ZrTiRu2Rh2Al2 (P-4m2)
functional: hybrid DFT (HSE06)
formation energy: -1.19 eV/atom